AuAlTe2 [Cc, no. 9] | r2SCAN+rVV10 | field gradient Vzz (Au): 38.0 ×10²¹ V/m² | field gradient's asymmetry (Au): 0.29 | quadrupole coupling size (Au): 502 MHz | highest NQR line (Au): 255 MHz
AuPS2 [Cm] | r2SCAN+rVV10 | field gradient Vzz (Au): 32.0 ×10²¹ V/m² | field gradient's asymmetry (Au): 0.13 | quadrupole coupling size (Au): 424 MHz | highest NQR line (Au): 213 MHz